Simulation summary

Within r2SCAN+rVV10, the etch step (*Si)2SiCl2 + H2O(g) → (*Si)SiCl2(OH) + *SiH (H2O breaking the Si-Si back bond; once the site has reacted with 1 Cl2) on Si(100)-(2×1):Cl with one Cl per dimer atom (1.18 nm² cell) (remark: includes the strain of a crowded layer; its k-points omit Γ, so the gap may be too wide) is found to have a calculated Eg of the thin slab before reaction, surface states included of 1.62 eV, a calculated thin-slab band gap including surface states at the transition state of 1.11 eV and a calculated energy gap Eg of the thin slab with its surface states after reaction, before product desorption of 1.66 eV.